HfPd<sub>5</sub> (Cmmm, No. 65) was studied in RPA@r2SCAN, where its formation energy equals -0.7 eV per atom.

CsScS<sub>2</sub> (P6<sub>3</sub>/mmc, No. 194) was studied in TM, where its formation energy equals -1.8 eV per atom.

Within HSE, Ca<sub>4</sub>BiSe<sub>2</sub>I (I4/mmm, No. 139) is found to have a formation energy of -1.7 eV per atom.

Within r2SCAN+SOC, Hf2Ti3Pt (R-3m) is found to have a formation energy of -0.5 eV per atom.

Within GGA-PBEsol, CsCl-type SrTe (Pm-3m) is found to have a formation energy of -1.5 eV per atom.

YScInN<sub>3</sub> (P2/m, No. 10) was studied in GGA-PBEsol, where its formation energy equals -1.2 eV per atom.

AuCuSn (Imm2, No. 44) was studied in r2SCAN+SOC, where its formation energy equals 0.0 eV per atom.

CdZnAl<sub>2</sub>In<sub>2</sub>O<sub>8</sub> (Cm, No. 8) was studied in GGA-PBEsol, where its formation energy equals -1.9 eV per atom.

Within GGA-PBEsol, BaRu<sub>2</sub>BP (I4mm, No. 107) is found to have a formation energy of -0.6 eV per atom.

Y2Co2RhSn (C2/m) was studied in PET-OMat-S (machine-learned potential), where its formation energy equals -0.4 eV per atom.

Within r²SCAN, WAl<sub>5</sub> (R-3c, No. 167) is found to have a formation energy of -0.2 eV per atom.

Within BEEF-vdW, Mg5SSeTe3 (R3m) is found to have a formation energy of -1.1 eV per atom.

Within r²SCAN, Ca<sub>2</sub>CdZn<sub>3</sub>Se<sub>6</sub> (P3m1, No. 156) is found to have a formation energy of -1.1 eV per atom.

In experiments on V2C (phase not stated), the formation enthalpy is -0.504 eV/atom (298 K). divanadium carbide (V<sub>2</sub>C) (R-3m, No. 166) was studied in HSE, where its formation energy equals -0.5 eV per atom.

WNbGeSi<sub>3</sub> (P4/mmm, No. 123) was studied in HSE, where its formation energy equals -0.4 eV per atom.

Within LDA, Sn<sub>3</sub>Si<sub>4</sub>Ge<sub>7</sub> (R3m, No. 160) is found to have a formation energy of 0.1 eV per atom.

SnGe4Pb (P3m1) was studied in PET-OMAD-S (machine-learned potential), where its formation energy equals 0.1 eV per atom.

Within r²SCAN, Ba<sub>2</sub>TiMnO<sub>6</sub> (Fm-3m, No. 225) (remark: not the ground state) is found to have a formation energy of -3.0 eV per atom.

Within GGA-PBEsol, CuGe<sub>2</sub>P<sub>3</sub> (Imm2, No. 44) is found to have a formation energy of -0.1 eV per atom.

TaNbPt<sub>2</sub>Au<sub>8</sub> (C2/m, No. 12) was studied in GGA-PBEsol, where its formation energy equals -0.1 eV per atom.

Al<sub>3</sub>BN<sub>3</sub>Sb (P3m1, No. 156) was studied in OFR2, where its formation energy equals -0.7 eV per atom.

Within MACE-MPA-0 (machine-learned potential), MgGeSbAsO<sub>8</sub> (Cm, No. 8) is found to have a formation energy of -1.7 eV per atom.

SrZnInGe<sub>2</sub> (Imm2, No. 44) was studied in r²SCAN, where its formation energy equals -0.3 eV per atom.

Within r²SCAN, CuAl<sub>2</sub>AsSe<sub>2</sub> (I-4m2, No. 119) is found to have a formation energy of -0.7 eV per atom.